Calculated properties

Formula  Space group  Method  Result
Y3Ru4Si12  Cmce, no. 64  r²SCAN  plasma frequency ωp 1.82 eV; vF,rms 3.19 ×10⁵ m/s; electrical resistivity times electron MFP 51.5 ×10⁻¹⁶ Ω m²; ωp,min 1.77 eV; largest principal value of ωp 1.85 eV; resistivity scaling figure of merit ρλ for the best axis 50.7 ×10⁻¹⁶ Ω m²
AgCu2SnF8  C2/m, no. 12  r²SCAN  log-log slope of magnetic moment versus volume -0.01; bulk modulus B 41.8 GPa
Sn2SF2  C2/m  r2SCAN+rVV10 shifted to the HSE06 gap  zero-frequency electronic refractive index 2.50; ε_inf 6.27; 589 nm refractive index 2.76; Δn (long-wavelength limit) 0.506; birefringence (λ = 589 nm) 0.732; direct optical absorption onset E_onset at 1 μm⁻¹ 2.38 eV
Fr4AgBr3  Cmmm, no. 65  r2SCAN+rVV10  electron effective mass m* 0.56 m_e